First-principles data

| formula | symmetry | case | method | remark | result |
|---|---|---|---|---|---|
| bare Co(0001) | - | C atom (in C4H10Ga; bonded to 2 H, C and Ga; one of 2 alike) of reacted GaEt3 (split into C4H10Ga (on Co) and C2H5 (on Co)), coverage 1.19 per nm² | r2SCAN ΔSCF on r2SCAN+rVV10 geometries | its lab check passed, but had no case like this; other products may be lower | EB(C 1s) (EF = 0, calibrated to one experimental line) 283.17 eV |
| third transition state in the aqueous cleavage of the Si-O bond of Si(CH2SiH3)(OH)2-OSiH3 (a cluster model of a low-k film or a silane's monolayer) by HF | - | 3 further explicit waters, etchant at 1 mol/L, associative path; at this point: Si-O breaks | ωB97M-V/SMD//B3LYP-D4 | - | Si–O(leaving group) Wiberg bond index 0.14; net atomic charge of the silicon centre from intrinsic atomic orbitals 1.87 e; IAO partial charge of the leaving oxygen atom -0.89 e |
| atomic fluorine overlayer on the tungsten (110) surface | - | cell cross-section 1.14 nm^2 | optB88-vdW//rev-vdW-DF2 | - | average formation energy per adsorbate with respect to F2 gas, 0.9 adsorbates/nm² -3.95 eV; average formation energy per adsorbate with respect to F2 gas, 2.6 adsorbates/nm² -4.00 eV; average formation energy per adsorbate with respect to F2 gas, 5.3 adsorbates/nm² -4.03 eV; average formation energy per adsorbate with respect to F2 gas, 7.9 adsorbates/nm² -4.02 eV; average formation energy per adsorbate with respect to F2 gas, 10.5 adsorbates/nm² -3.98 eV; average formation energy per adsorbate with respect to F2 gas, 14.1 adsorbates/nm² -3.91 eV |
| Mo_Co in CoSi2(111) (Si-terminated, site depth 0.7 Å) | - | - | rev-vdW-DF2 | this method missed its lab check on pure metals; the thin clean slab is slightly more stable with its upper planes slid; reference state: a whole plane shifted sideways, so it may depend on the slab's size | segregation energy ΔE_seg referenced to a like site 3.8 Å beneath the surface (negative values favour this site) -0.71 eV |
| the aqueous cleavage of the Si-N bond of Si(OH)3-NH2 (a cluster model of silicon nitride) by acid hydrolysis with H3O⁺ | - | 1 further explicit water, etchant at 1 mol/L, associative path | PBE0-D3(BJ)/SMD//B3LYP-D4 | this method missed its lab check; with so few waters the separated reactants lie too high, so the etchant seems too reactive; ωB97M-V's Si-N barriers are far below those from measured etch rates | Gibbs energy of activation at 25 °C taken as the largest increase from the reactants or any preceding minimum 41.2 kJ mol⁻¹; per-bond log10 TST rate (rate in s⁻¹) for 1 M etchant at T = 25 °C 5.6 |
| wurtzite ZnO | - | antimony substituting for zinc, growth conditions chosen to minimise the dopant's formation energy, chemical potentials of 0 eV (Sb) and -0.92 eV (Zn) referenced to the elements | r2SCAN with HSE06 band edges | an unsure finite-size correction; not checked against measurements | E_f(q = +3, EF = E_VBM) -2.98 eV |
| the gas-phase ligand exchange WCl6 + BH3 → WHCl5 + BH2Cl | - | - | transition-state theory with Eckart tunneling on ωB97M-V//ωB97X-D3(BJ) (ωB97X-V for some structures) | not checked against measurements; one step's saddle wasn't found in DFT | log10 of the fraction of collisions leading to reaction at 100 °C (high-pressure limit) -6.0; log10 of the fraction of collisions leading to reaction at 200 °C (high-pressure limit) -5.3; log10 of the fraction of collisions leading to reaction at 300 °C (high-pressure limit) -4.9; log10 of the fraction of collisions leading to reaction at 400 °C (high-pressure limit) -4.6 |
| H-adsorbed Cu(100) (θ = 1.0 H/nm², initially adsorbate-free surface) | - | 1.01 nm^2 surface supercell | rev-vdW-DF2//r2SCAN+rVV10 | r2SCAN+rVV10 missed its lab check on level shifts | electron work function 4.76 eV; Δφ vs. the unmodified surface 0.00 eV |
| TiNi2Cu | Pmmn, orthorhombic | a < b setting | r2SCAN | not checked against measurements | ballistic conductance per unit area across the (111) plane 0.632 ×10¹⁵ S/m²; ballistic conductance per area, mean over all planes 0.637 ×10¹⁵ S/m² |
| wurtzite ZnO doped with 50% Mg on the cation sites | - | film orientation (0001), -1% biaxial strain, single quasi-random Zn24Mg24O48 supercell, mono-domain | r2SCAN+rVV10 | - | clamped-ion term e33^(0) -0.42 C/m2; ion-relaxation contribution to e33 1.78 C/m2; clamped-ion C33 299 GPa |
| tetragonal (P42/nmc) HfO2:Eu with Eu at a cation-site fraction of 6.25% and compensating V_O at an O-site fraction of 1.56% | - | stress-free, Hf30Eu2O63 SQS supercell, one configuration | r2SCAN+rVV10 | the tetragonal cell is distorted, and is tetragonal only on average; the cell is held, and may deform if free | average dynamical charge of Eu, Born (transverse) 4.05 e; average dynamical charge of Hf, Born (transverse) 5.23 e; average dynamical charge of O, Born (transverse) -2.62 e |
| 4H-SiC | - | boron substituting for silicon, 4H, hexagonal silicon site, -1 charge state, electron-phonon scattering neglected, isotropic average | PBEsol (partly with r2SCAN force constants) + T-matrix and Boltzmann transport | the same calculation in r2SCAN missed its lab check on dopants that give free carriers; the defect's scattering is probably a little low | critical defect concentration for a 10% drop in κL at room temperature 5.3e+19 cm⁻³; critical defect concentration for a 50% drop in κL at room temperature 9.5e+20 cm⁻³ |
| HCO* on Si-terminated PtSi(011) (setting with b < a < c) | - | - | RPBE//rev-vdW-DF2 | the same calculation in rev-vdW-DF2 missed its lab check | formation energy (gas-phase references: CH4, H2O, H2) 2.03 eV |
| gas-phase silylation reaction CoCl2 + SiH4 → Co(SiH3)Cl + HCl | - | - | PW6B95-D3(BJ)//ωB97X-D3(BJ) | not checked against measurements | enthalpy of reaction at 298 K 140.2 kJ mol⁻¹ |
| amorphous oxide of Ga and Zn in the atomic ratio 1:2 | - | Ga atom (neighbours O at 1.80, 1.87, 1.88 and 1.88 Å; nearest metal Zn at 2.99 Å; 4.92 Å from the defect) at an O vacancy (charge +1; the missing O was bonded to 3 Ga; nearest metals Ga at 1.6 Å, Ga at 1.9 Å, Ga at 2.4 Å, Zn at 3.5 Å and Zn at 3.7 Å) | LAK on r2SCAN geometries | a learned potential made the glass; this form is never the stable one in HSE06 | s-orbital spin population in the atom's PAW sphere 0.002 electrons; p component of the local spin magnetization in the PAW sphere 0.003 electrons; d spin density integrated over the atom's PAW sphere 0.001 electrons |
| strontium-doped ZrO2, monoclinic P21/c polymorph, 6.25% cation-site substitution, 3.12% of O sites vacant as compensation | - | stress-free, Zr30Sr2O62 SQS supercell, one configuration | r2SCAN+rVV10 | - | mean static relative permittivity at constant strain 20.8; lowest principal low-frequency permittivity at constant strain, electronic plus ionic 17.6; middle principal static relative permittivity at fixed strain 20.7; largest principal static εr at constant strain 24.2 |
| TiBr2 adsorbed on Si/Ti-terminated C54-TiSi2(131) (axes a < b < c) | - | - | rev-vdW-DF2 | - | shortest Ti–Si bond length between adsorbate and surface 2.53 Å; shortest adsorbate-surface Ti-Ti bond length 2.97 Å; shortest Br–Ti bond length between adsorbate and surface 2.59 Å; Ti-Br bond length of the adsorbed species 2.51 Å |
| gas-phase electron–HfBr3 collision process yielding the HfBr2⁺ fragment ion, a neutral Br atom and 2 free electrons | - | - | ωB97M-V//ωB97X-D3(BJ) | not checked against measurements | 0 K thermochemical threshold energy 11.85 eV |
| van der Waals stack of 5 MoS2 monolayers arranged as AbA BaB AbA BaB AbA | - | stacking written from the bottom layer up, anion sites capitalized | r2SCAN+rVV10 | not checked against measurements | mean on-site electrostatic potential of layer 2 with respect to that of layer 1 (layers labeled from the bottom) 7.5 mV; number of electrons transferred per unit area from layer 1 to layer 2 above it -0.07 ×10¹² cm⁻²; mean on-site electrostatic potential of layer 3 with respect to that of layer 2 (layers labeled from the bottom) 0.2 mV; number of electrons transferred per unit area from layer 2 to layer 3 above it 0.00 ×10¹² cm⁻²; mean on-site electrostatic potential of layer 4 with respect to that of layer 3 (layers labeled from the bottom) -0.2 mV; number of electrons transferred per unit area from layer 3 to layer 4 above it 0.00 ×10¹² cm⁻² |
| rock salt MgO | - | nitrogen substituting for oxygen neighboring a vacant oxygen site, charge +1, atom: O with 6 Mg at 2.07 to 2.19 Å, 2.9 Å from the defect | HSE06 ΔSCF on r2SCAN geometries | such values missed their lab check | EB(O 1s) − EB(O 1s, perfect crystal) 0.56 eV |
| otherwise H-saturated Si(001)(2×1) | - | reaction SiCl4(g) → SiCl3* + Cl* (dissociative adsorption) at the two atoms of one dimer (bare Si and bare Si), periodic surface cell, 2.36 nm² | transition-state theory on r2SCAN+rVV10 | this method missed its lab check on barriers | log10 of the rate in s⁻¹ per unoccupied site for gas-phase reactant at 1 Torr crossing the barrier at 400 °C 1.2; log10 of the rate in s⁻¹ per unoccupied site for gas-phase reactant at 1 Torr crossing the barrier at 600 °C 1.4; log10 of the rate in s⁻¹ per unoccupied site for gas-phase reactant at 1 Torr crossing the barrier at 800 °C 1.5; log10 of the rate in s⁻¹ per unoccupied site for gas-phase reactant at 1 Torr crossing the barrier at 1000 °C 1.6; log10(k/s⁻¹) from the adsorbed state at 400 °C 9.5; log10(k/s⁻¹) from the adsorbed state at 600 °C 10.1 |
| wz-ZnO:Li,B with 16.7% Li and 16.7% B as percentages of all cation sites | - | no applied stress, one quasirandom Zn32Li8B8O48 supercell, lowest-energy route found for polarity inversion of 48 f.u., path unconstrained | r2SCAN | not checked against measurements | transition-state energy for polarization switching, relative to the initial polar state 63.6 meV per formula unit |
| gaseous SO(OH)2 | - | name: sulfurous acid | ωB97M-V//ωB97X-D3(BJ) | - | S 3p AO contribution to the excess-electron MO (fragmented anion) 52 %; O 2p AO contribution to the excess-electron MO (fragmented anion) 44 %; √⟨r²⟩ for the orbital holding the added electron in the fragmented anion 1.5 Å |
| clean Si0.5Ge0.5(001)-(2×1) at the in-plane lattice constant of Si (−2.0% strain) | - | reaction SiH2Cl2(g) → SiHCl2* + H* (dissociative adsorption; SiHCl2 goes to the Si atom and H to the Ge atom) at the two atoms of one dimer (bare Si and bare Ge), periodic surface cell, 2.36 nm² | RPBE//r2SCAN+rVV10 | r2SCAN+rVV10 missed its lab check on barriers; one random arrangement of the alloy | Ea (relative to the adsorbed state) 0.50 eV; energy of the transition state above the separated reactants 0.62 eV; activation energy for the back reaction 1.82 eV; overall activation energy, largest rise from any state to a later one 0.62 eV |
| Al at the Cu(111)/TaN(0001) coincidence interface with N-terminated WC-type TaN | - | one impurity atom per 0.66 nm², near-coincidence match of 4:3 surface cells, in-plane rotation 30°, misfit accommodated by straining TaN -0.6% and -0.6% | RPBE | the same calculation in r2SCAN missed its lab check; an idealized interface, with no sites tried inside the TaN; the fracture surfaces are metastable | effect of solute on work of separation, per solute atom, Rice-Wang (positive = cohesion-enhancing, negative = embrittling), TaN-side fracture surface carrying the solute 0.03 eV |
| am-InGaZnO4 | - | Zn atom (bonded to 5 O; 2.46 Å from the defect) at interstitial H (charge -1; as a hydroxyl; nearest metals Zn at 2.5 Å, Ga at 2.7 Å, Zn at 2.7 Å, In at 2.8 Å and Zn at 2.8 Å) | r2SCAN | not checked against measurements; a learned potential made the glass; metals trap two of the electrons, and in HSE06 such forms are almost never as stable as charge +1; includes a lasting rearrangement of the glass; without the cell's charged background, about 0.2 eV higher per unit of positive charge; with the core hole its sign may differ | initial-state ΔBE(Zn 1s) vs. the Zn mean in the defect-free film -0.17 eV; initial-state Zn 1s core-level binding energy shift relative to the same atom in the defect-free structure 0.03 eV |
| a 2-atom W cluster on monolayer 1T-HfS2 | - | lowest heaped or upright form | r2SCAN+rVV10 | - | shortest W-W internuclear distance in the cluster 2.22 Å; d_min(S_surf) 2.36 Å; qB(cluster) 0.87 e; cluster-projected net spin moment, Hirshfeld scheme 1.6 μB; adhesion energy relative to the free cluster frozen in its supported geometry (positive = bound) 3.60 eV |
| W(NH2)2 → W(NH2) + NH2 (gas phase) | - | - | CCSD(T)//ωB97X-D3(BJ) | not checked against measurements; a ground state's spin is unsure | energy required to break the bond at T = 0 K 3.89 eV |
| N vacancy near the interface of Si3N4 on polar GaN surfaces | - | 3.4 Å into the amorphous Si3N4 from interface 1, the Ga face, (0001), of GaN against Si3N4, total charge +2, reaction: H in the N vacancy → the vacancy + H on a nearby anion | HSE06 | one path at one site in one model; not checked against measurements | barrier height for the reverse reaction 1.91 eV |
| gas-phase ion-pair formation e⁻ + ZnMeI → ZnMe⁺ + I⁻ + e⁻ | - | - | r2SCAN-D4//ωB97X-D3(BJ) | not checked against measurements | 0 K thermochemical threshold energy 7.90 eV |
| clean Ru(0001) | - | reaction Ru(tmm)(CO)3 → Ru(tmm)(CO)3* (between the inhibitors; Ru(tmm)(CO)3 = tricarbonyl(trimethylenemethane)ruthenium) at a full inhibitor layer of (dimethylamino)trimethylsilane (bound by SiMe3(NMe2) → SiC5H14N* + ½ H2; 1.9 per nm²), simulation cell cross-section 1.57 nm² | optB88-vdW//r2SCAN+rVV10 | not checked against measurements; the inhibitors move aside, over an unknown barrier; the top may be a constrained point on the way into the layer | saddle-point energy relative to the isolated reactants 0.71 eV; activation energy Ea referenced to the adsorbed state 1.10 eV |
| gaseous MoOF2 | - | name: difluorooxomolybdenum | ωB97X-D3(BJ) | - | harmonic frequency ω_1 (of 6 modes, lowest first) 151 1/cm; harmonic frequency ω_2 (of 6 modes, lowest first) 168 1/cm; harmonic frequency ω_3 (of 6 modes, lowest first) 212 1/cm; harmonic frequency ω_4 (of 6 modes, lowest first) 658 1/cm; harmonic frequency ω_5 (of 6 modes, lowest first) 669 1/cm; harmonic frequency ω_6 (of 6 modes, lowest first) 1103 1/cm |